Computed values

orthorhombic Li₂Co₂Rh₂Ga₅ (Cmcm)
functional: r2SCAN
highest vibration at Γ, without the longitudinal shift: 409 cm⁻¹

tetragonal SrLaFeTiSiN₃ (P4/nmm)
functional: r2SCAN
highest vibration at Γ, without the longitudinal shift: 791 cm⁻¹

PdTe2 (P63mc)
functional: r2SCAN
highest vibration at Γ, without the longitudinal shift: 186 cm⁻¹